Simulation summary

We ran the study of a defect (r2SCAN, against HSE06's band edges) on the $\mathrm{Al_{Si}}$ defect in Ge$_2$SiN$_4$ in No. 148 and found that its defect formation enthalpy at mid-gap E$_F$ under the growth conditions most favourable to the defect is 0.62 eV. We ran the study of a defect (r2SCAN+rVV10, against HSE06's band edges) on the $\mathrm{H_{i}}$ defect in GeTe in No. 62 and found that its defect formation enthalpy at mid-gap E$_F$ under the growth conditions most favourable to the defect is 1.22 eV. We ran the study of a defect (r2SCAN+rVV10, against HSE06's band edges, with one trapped carrier's self-interaction removed) on the $\mathrm{Sb_{Te}}$ defect in ZnBe$_3$Te$_4$ in No. 31 and found that its defect formation enthalpy at mid-gap E$_F$ under the growth conditions most favourable to the defect is 0.22 eV. We ran the study of a defect (r2SCAN, against HSE06's band edges) on the $\mathrm{Zn_{In}}$ defect in ordered In$_{1.5}$Al$_{0.5}$S$_3$ in No. 141 and found that its defect formation enthalpy at mid-gap E$_F$ under the growth conditions most favourable to the defect is 1.00 eV. When the $\mathrm{Co_{i}}$ defect in AlN is calculated with the study of a defect (r2SCAN, against HSE06's band edges), the defect formation enthalpy at mid-gap E$_F$ under the growth conditions most favourable to the defect is 5.07 eV and the E$_f$(Co_i) at E$_F$ = E$_{VBM}$ + E$_g$/2 with μ_Co at its elemental value is 5.07 eV. When Cu on Zn's site in SrZnOTe in P63mc is calculated with the study of a defect (r2SCAN, against HSE06's band edges, with one trapped carrier's self-interaction removed), the defect formation enthalpy at mid-gap E$_F$ under the growth conditions most favourable to the defect is -0.05 eV. We ran the study of a defect (r2SCAN+rVV10, against HSE06's band edges) on Sb on Se's site in β-SnSe in Cmcm and found that its defect formation enthalpy at mid-gap E$_F$ under the growth conditions most favourable to the defect is 0.70 eV. When the $\mathrm{H_{i}}$ defect in MgBe$_2$Te$_2$Se in No. 156 is calculated with the study of a defect (r2SCAN+rVV10, against HSE06's band edges), the defect formation enthalpy at mid-gap E$_F$ under the growth conditions most favourable to the defect is 1.25 eV. We ran the study of a defect (r2SCAN, against HSE06's band edges) on interstitial H in Be2Si2SbAs3 in C2 and found that its defect formation enthalpy at mid-gap E$_F$ under the growth conditions most favourable to the defect is 1.83 eV. We ran the study of a defect (r2SCAN+rVV10, against HSE06's band edges, with one trapped carrier's self-interaction removed) on the $\mathrm{H_{i}}$ defect in Na$_2$LiSb in No. 216 and found that its defect formation enthalpy at mid-gap E$_F$ under the growth conditions most favourable to the defect is 1.61 eV. We ran the study of a defect (r2SCAN, against HSE06's band edges) on the $\mathrm{Cr_{Ge}}$ defect in Ba$_3$Ge$_8$Si$_4$O$_{27}$ in No. 5 and found that its defect formation enthalpy at mid-gap E$_F$ under the growth conditions most favourable to the defect is 0.57 eV. When the $\mathrm{Li_{Mg}}$ defect in ordered Mg$_{0.5}$Zn$_{0.5}$O in No. 26 is calculated with the study of a defect (r2SCAN, against HSE06's band edges, with one trapped carrier's self-interaction removed), the defect formation enthalpy at mid-gap E$_F$ under the growth conditions most favourable to the defect is 0.70 eV. When the $\mathrm{P_{S}}$ defect in AgCuSiS$_3$ in No. 9 is calculated with the study of a defect (r2SCAN, against HSE06's band edges, with one trapped carrier's self-interaction removed), the defect formation enthalpy at mid-gap E$_F$ under the growth conditions most favourable to the defect is 0.20 eV. When Be on Al's site in InAlS3 in P61 is calculated with the study of a defect (r2SCAN, against HSE06's band edges, with one trapped carrier's self-interaction removed), the defect formation enthalpy at mid-gap E$_F$ under the growth conditions most favourable to the defect is 0.61 eV. When P on S's site in La3CuSiS7 in P63 is calculated with the study of a defect (r2SCAN, against HSE06's band edges), the defect formation enthalpy at mid-gap E$_F$ under the growth conditions most favourable to the defect is 1.24 eV, the photon energy at the acceptor emission maximum is 1.25 eV and the defect capture barrier E$_b$ (classical) is 0.70 eV. When the Ga_Ge defect in AgInGeS4 in #82 is calculated with the study of a defect (r2SCAN, against HSE06's band edges), the defect formation enthalpy at mid-gap E$_F$ under the growth conditions most favourable to the defect is 0.47 eV. When N on O's site in MgC2O4 in P21/c is calculated with the study of a defect (r2SCAN, against HSE06's band edges), the defect formation enthalpy at mid-gap E$_F$ under the growth conditions most favourable to the defect is 3.26 eV. When Ni on Cu's site in CuBe2BS4 in Pmn21 is calculated with the study of a defect (r2SCAN, against HSE06's band edges), the defect formation enthalpy at mid-gap E$_F$ under the growth conditions most favourable to the defect is 0.73 eV. When the $\mathrm{H_{i}}$ defect in Cs$_2$Se$_2$ in No. 55 is calculated with the study of a defect (r2SCAN+rVV10, against HSE06's band edges), the defect formation enthalpy at mid-gap E$_F$ under the growth conditions most favourable to the defect is 0.77 eV and the formation energy of interstitial H⁺ with the Fermi level at the valence band maximum is 0.84 eV. When the $\mathrm{H_{i}}$ defect in Nb$_3$Sb$_2$Te$_5$ in No. 217 is calculated with the study of a defect (r2SCAN+rVV10, against HSE06's band edges), the defect formation enthalpy at mid-gap E$_F$ under the growth conditions most favourable to the defect is 1.51 eV and the formation energy of interstitial H⁺ with the Fermi level at the valence band maximum is 0.88 eV. When interstitial H in Ba3Sr9Bi4Br12 in C2 is calculated with the study of a defect (r2SCAN, against HSE06's band edges), the defect formation enthalpy at mid-gap E$_F$ under the growth conditions most favourable to the defect is 1.16 eV. We ran the study of a defect (r2SCAN, against HSE06's band edges) on interstitial H in NiAl32Sb32 in P-43m and found that its defect formation enthalpy at mid-gap E$_F$ under the growth conditions most favourable to the defect is 0.91 eV. We ran the study of a defect (r2SCAN+rVV10, against HSE06's band edges) on Se on Br's site in RbCu2Br3 in Pnma and found that its defect formation enthalpy at mid-gap E$_F$ under the growth conditions most favourable to the defect is 0.12 eV. We ran the study of a defect (r2SCAN, against HSE06's band edges) on interstitial Ru in Tm3AlO6 in Cmc21 and found that its defect formation enthalpy at mid-gap E$_F$ under the growth conditions most favourable to the defect is 5.67 eV and its E$_f$(Ru_i) at E$_F$ = E$_{VBM}$ + E$_g$/2 with μ_Ru at its elemental value is 5.67 eV.